Computed values

When the reaction NH3(g) + C2H5* → NH2* + C2H6(g) (exchange with a surface group; the molecule's H atom bonds to the surface group's C atom, and the rest of the molecule stays on the surface) at a surface In atom on H-terminated InN(0001) apart from the reaction site (H adatoms at 0.75 per surface atom, one of them on an adjacent In, 1.30 nm² cell) is calculated with r²SCAN+rVV10, the QTAIM (Bader) charge of the reacting C atom at the transition state is -0.37 e, the QTAIM (Bader) charge of the reacting N atom at the transition state is -1.21 e and the QTAIM (Bader) charge of the reacting H atom at the transition state is 0.34 e.